DFT-PBEsol predicts that In₂Al₃P₂Sb₃ (space group R3m) (at a pressure of 0.5 GPa) has a theoretical band gap of 0.00 eV. GFN1-xTB (tight binding) gives TiMoSSe₃ (space group P3m1) (remark: doubtful: it relaxed to a cell whose proportions differ from the given one's by over 8%; without LO-TO splitting) a highest zone-center phonon frequency of 313 cm⁻¹. hybrid DFT (HSE06) gives MnZn₃Te₄ (space group P4̄2m) a volume of 29.9 Å³ per atom. DFT-PBEsol predicts that ZnTiTa (space group P4/nmm) has a resistivity at 300 K of 27.8 μΩ cm.